According to rev-vdW-DF2, GeSSe (space group Cmmm) has a theoretical band-gap energy of 1.08 eV. According to DFT (r2SCAN), Ag3BiTe4 (space group I-42m) has a theoretical band-gap energy of 0.00 eV. At the hybrid DFT (HSE06) level, ordered Si0.1Ge0.9 (space group R3m) shows an E_f of 0.01 eV atom⁻¹. According to HSEsol, AgCd2AlTe4 (space group I-42m) (at 1.5 GPa) has a theoretical lowest direct bandgap of 1.897 eV.